Heusler ZrRu2Sn, +0.5% (001) biaxial strain
functional: MACE-MPA-0 (machine-learned potential)
atomic volume: 16.9 Å³/atom

KLiPdF6 (P312)
functional: r2SCAN
atomic volume: 15.1 Å³/atom

Pb3Sn2S2Se3 (R3m)
functional: r2SCAN+rVV10
atomic volume: 27.0 Å³/atom

TiMoS3Se (P3m1)
functional: BEEF-vdW
atomic volume: 20.8 Å³/atom

In4AlAs3Sb2 (No. 160), +1.5% (0001) biaxial strain
functional: r2SCAN
atomic volume: 30.6 Å³/atom

CdZnSn2As4 (No. 82)
functional: r2SCAN
atomic volume: 26.8 Å³/atom

RhCdAuZn3 (No. 139)
functional: HSE06
atomic volume: 15.7 Å³/atom

Rb2V2Br3Cl3 (No. 6)
functional: PBEsol
remark: not the ground state; doubtful: two programs disagree under PBEsol
atomic volume: 27.5 Å³/atom

TaW2Mo5 (No. 139)
functional: PET-OMat-S (machine-learned potential)
atomic volume: 16.1 Å³/atom

2H-chromium disulfide (No. 194)
functional: LDA
atomic volume: 15.3 Å³/atom

MgCd4Te5 (No. 160), +2.25% [1-100] uniaxial strain
functional: PBEsol
atomic volume: 34.2 Å³/atom

CaBe2P2 (No. 164)
functional: LDA
atomic volume: 15.3 Å³/atom

Hf4AsGeN2 (No. 187)
functional: PBEsol
atomic volume: 14.9 Å³/atom

ScIrRh6 (No. 225)
functional: PBEsol
atomic volume: 13.9 Å³/atom

YGaSe2 (No. 6)
functional: r2SCAN
atomic volume: 22.3 Å³/atom

WPtCu (No. 187)
functional: BLYP
atomic volume: 15.1 Å³/atom

Mg4IrAuIn2 (No. 187)
functional: HSE12s
atomic volume: 20.0 Å³/atom

In2AlN3 (No. 156), -1% (0001) biaxial strain
functional: PET-MAD-S 1.6 (machine-learned potential)
atomic volume: 13.6 Å³/atom

InSbS (No. 11)
functional: r2SCAN
atomic volume: 28.6 Å³/atom

LaZrTaO6 (P-31c)
functional: MACE-MPA-0 (machine-learned potential)
atomic volume: 14.8 Å³/atom

Mg2HgZnTe4 (P-4m2)
functional: WC
atomic volume: 32.4 Å³/atom

AgAlSiSe4 (No. 82)
functional: HSE12
atomic volume: 24.8 Å³/atom

BeCd3S4 (No. 121)
functional: r2SCAN
atomic volume: 22.1 Å³/atom

antiperovskite Ti3AlC
functional: PBEsol
atomic volume: 14.2 Å³/atom